First-principles data

Formula, Case, Functional, Remark, "Base-10 logarithm of the per-site net rate in s⁻¹ at 150 °C, assuming no competing reactions", "Base-10 logarithm of the per-site net rate in s⁻¹ at 250 °C, assuming no competing reactions", "Base-10 logarithm of the per-site net rate in s⁻¹ at 350 °C, assuming no competing reactions", "Base-10 logarithm of the per-site net rate in s⁻¹ at 450 °C, assuming no competing reactions"
product surface of O-H* + WF6 → O-WF5* + HF on methylated amorphous SiO2 (a model for SiOCH with 2.8 Si-CH3 and 1.4 OH per square nanometer), "reaction WF5* + H2 → WHF4* + HF, supercell area 1.45 nm², p_gas = 10 Pa", transition-state theory on rev-vdW-DF2//r2SCAN+rVV10, not checked against measurements; one patch of a glass that a learned potential made; the slab may have a lower form, -18.8, -14.8, -12.1, -10.1